Computed values

With r2SCAN meta-GGA, we obtain for NaHg3 (Pm-3m) a ρ(300 K) of 22.8 uOhm cm.

Calculations on tetragonal Ti$_4$N$_5$ (I4/m) with r2SCAN meta-GGA yield a ρ(300 K) of 78.5 uOhm cm.